r2SCAN+rVV10 run on Li8NiMn3O12 [P2] finished: rigidity modulus = 95 GPa, E-modulus = 229 GPa
DFT (r2SCAN) run on WSi2 [Fddd], (311) surface finished: surface energy = 1.84 J/m^2
DFT (r2SCAN) run on Ba3Nb2O7(O2) [Cm, monoclinic] finished: heat of formation = -2.91 eV/atom
DFT (r2SCAN) run on MgSc3ZrN5 [Cm, monoclinic] finished: heat of formation = -1.95 eV/atom
DFT (r2SCAN) run on PdGa5Al3O14 [P1, triclinic] finished: atomic volume = 9.4 Å^3/atom
HSEsol run on Mg15BeGe16Sb31P [P1, triclinic] finished: mass density = 4.64 g/cm³
DFT (r2SCAN) run on MnTaW6Se16 [Amm2] finished: mass density = 8.24 g/cm³, formation energy with respect to competing phases = 47 meV per atom, cohesive energy Ec = 4.76 eV/atom
DFT (r2SCAN) run on Th8Zn5Ga3Si10 [Amm2, orthorhombic] finished: mass density = 8.33 g/cm³, formation energy with respect to competing phases = 34 meV per atom, cohesive energy Ec = 4.83 eV/atom, N(EF) = 0.55 per eV per atom
DFT (r2SCAN) run on YCo4B4 [P4_2/nmc, tetragonal] finished: heat of formation = -0.42 eV/atom
DFT (r2SCAN) run on Sr12PbBi5PtSc5O36 [P1, triclinic], (210) facet (remark: may be polar) finished: surface energy = 1.16 J/m^2
DFT (r2SCAN) run on SnGeO4 [Pbcn, orthorhombic] finished: atomic volume = 10.6 Å^3/atom
hybrid DFT (HSE06) run on MnSiN2 [Pna21] finished: heat of formation = -1.00 eV/atom